Calculated properties

crystal & space group & case & functional & calculated lowest direct bandgap [eV] & E$_{strain}$ [meV/atom] & average in-plane normal stress (+ tensile, − compressive) [GPa] \\
\hline
Ba$_2$SnTe$_3$ & C2/c & -0.75% equibiaxial strain in (001) & HSE06 hybrid DFT & 2.308 & 0.272 & -0.466 \\